With DFT-HSE06, we obtain for Co(Al) in rhombohedral LaAlO3 (in its lowest form at each charge) (remark: rough, as the host's stress is far from linear; not checked against measurements) a pressure derivative of the (0/-1) level position above the valence-band maximum of 59 meV/GPa and a pressure coefficient of the depth of the (0/-1) charge transition level below the conduction band edge of -68 meV/GPa.